vacuum-separated HfO2 (110) slab containing 8 cation planes and constructed from the non-centrosymmetric orthorhombic structure (space group Pca2_1), polar axis along c, 1 O per surface replaced by 2 F each, per 36 Å² cell by r2SCAN+rVV10 (remark: not checked against measurements) → effective coordination number in cation layer 1 from the surface, averaged over both faces 5.8, effective coordination number in cation layer 2 from the surface, averaged over both faces 6.6, effective coordination number in cation layer 3 from the surface, averaged over both faces 6.8, effective coordination number in cation layer 4 from the surface, averaged over both faces 6.8